Simulation summary

At the DFT (LDA) level, a neutral In vacancy (site 1 of 2) in ScIn2AlN4 in P2/m (32-atom cell, from the pure elements) (remark: doubtful: it includes the strain energy of another functional's geometry) shows a defect formation energy of 3.26 eV.
At the N12-SX level, a 2D sheet of ordered ReS1.5Se0.5 in P-1, triclinic (2 layers) shows a calculated VBM–CBM gap of 1.76 eV.